DFT results

r2SCAN+rVV10 predicts that YAsS4 (space group P-1) (temp. 600 K) has a κ_lat of 1.2 W/mK, a monoisotopic lattice thermal conductivity of 1.2 W/mK, a κ_ph with boundary scattering for 100 nm grains of 1.0 W/mK, a lattice thermal diffusivity (D_lat) of 0.75 mm²/s, a volumetric heat capacity at constant volume of 1.64 MJ/(m³ K) and a heat-capacity-weighted anharmonic phonon linewidth as a percentage of frequency of 3.9.
r2SCAN+rVV10 predicts that titanium tetrafluoride (space group Pnma) has a mean Ti on-site force constant of 518 N/m and a mean F on-site force constant of 156 N/m.